Computed values

optB88-vdW predicts that cubic ZnPbNa2F6 [Fm-3m] has a ΔHf of -2.5 eV atom⁻¹.